Calculated properties

[PBEsol] Ga4Al3InAs4Sb4 (space group Cm): formation energy referenced to the P2/m phases of GaAlAsSb and GaInAsSb = 0.410 meV/atom